Calculated properties

HSE06 on r2SCAN+rVV10 geometries gives a vacancy of O at the 180° domain wall on (010) in polar orthorhombic (Pca21) Hf0.5Zr0.5O2 (with the tetragonal pattern reversed and the polar layers in register, which is locally Pbca, cations ordered in planes that alternate along c, charge 0, defect at (0.25, 0.25, 0.25) of the non-polar parent's cell, 4-fold O site, one defect per 53 Å² of wall) (remark: not checked against measurements) a binding energy to the wall (positive if they attract) of 0.002 eV and a size of its energy difference between the two domains of 0.023 eV. PBEsol on r2SCAN+rVV10 geometries gives Al substituting for Hf at the 180° domain wall on (010) in ferroelectric orthorhombic (Pca2_1) Hf0.5Zr0.5O2 (with the tetragonal pattern kept and the polar layers in register, cations ordered in planes that alternate along c, at -2% biaxial strain across the polar axis, charge -1, defect at (0, 0, 0) of the non-polar parent's cell, one defect per 53 Å² of wall) (remark: not checked against measurements; the periodic cell distorts the wall's potential step; a lower state, in which the wall leaves or distant rows reverse, isn't counted; uncorrected for its images' field, which can attract the wall) a binding energy to the wall (positive if they attract) of 0.318 eV.